Calculated properties

formula, method, remark, "d_TS(ad–Ta), shortest, lowest-barrier hop [Å]", h_TS of the easiest hop (zero at the clean surface's outermost atom) [Å], Bader charge at the saddle point of the lowest-barrier hop [e], adatom spin moment magnitude (Hirshfeld) at the lowest-barrier hopping saddle point [μB]
single Cu adatom on Ta(110) with 0.25 ML Bi substituted into the top layer, r2SCAN+rVV10, probably depends on the cell's size; the added element's arrangement is assumed, 2.42, 1.37, -0.30, 0.00